First-principles data

Crystal	Symmetry	Functional	Result
FeMgO3	#148	r²SCAN+U	maximum integrated spin magnetization within an atomic sphere 3.89 Bohr magnetons
AuCu3Mg4	#123	r2SCAN	formation enthalpy -0.20 eV/atom
Sr2NiRuO6	I4/m	r²SCAN+U	reflectivity at 450 nm 38 %; reflectivity at 550 nm 36 %; reflectivity at 633 nm 30 %; reflectivity at 650 nm 29 %
Ni2PtZn2	C2/m	r2SCAN	NN Ni–Ni separation 2.51 Å; NN Zn–Zn separation 2.53 Å; nearest-neighbour bond length d(Ni–Pt) 2.59 Å